Computed values

Si(100)-(2×1) with the dangling bond of each dimer atom saturated by H, band of the umbrella of CH3 bonded to C (one mode per cell) at the reacting site after the step Si-H* + Si(nPr)Cl3 → Si-Si(nPr)Cl2* + HCl, cell area 1.2 nm²
functional: r2SCAN+rVV10
remark: the product may have lower forms
harmonic vibrational frequency: 1393 cm^-1

monoclinic HfO2, defect pair of substitutional sulfur on the oxygen site and substitutional strontium on the hafnium site (SO–SrHf), charge +4, at a 3-fold site of O, C1 symmetry, local vibrational mode: the 2nd highest of 3, mainly a stretch of O-S
functional: RPBE at r2SCAN's lattice
remark: its lab check passed, but had no case like this
harmonic frequency: 867 cm^-1

(101) surface of α-cristobalite SiO2 with 4.9 Q³ silanols/nm², band of the O-H stretch of OH bonded to Hf (the higher in wavenumber of 2 such; one mode per cell) at the reacting site after the step Hf-O-H* + SiCl4 → Hf-O-SiCl3* + HCl (earlier: HfCl4 binds at O-H and loses Cl as HCl, then H2O replaces the grafted group's Cl with OH, releasing HCl (three times)), cell area 1.6 nm²
functional: r2SCAN+rVV10
remark: such values missed their lab check in r2SCAN+rVV10; the product may have lower forms
harmonic vibrational frequency: 3862 cm^-1
Morse-estimated fundamental ν01: 3677 cm^-1
harmonic wavenumber with deuterium substituted for hydrogen: 2814 cm^-1

(0001) surface of β-Si3N4 bearing 6.0 NH2 and 6.0 NH per square nanometer, band of the C-C stretch of CH bonded to two C and Hf (mixed with the bend of CH bonded to two C and Hf; the 2nd highest in wavenumber of 3 such; 6 modes per cell) at the reacting site after the step N-H* + Hf(MeCp)2Me(OMe) → N-Hf(MeCp)2(OMe)* + CH4, cell area 1.5 nm²
functional: r2SCAN+rVV10
remark: such values missed their lab check in r2SCAN+rVV10; the product may have lower forms
harmonic vibrational frequency (intensity-weighted average): 1407 cm^-1
harmonic wavenumber with deuterium substituted for hydrogen: 1362 cm^-1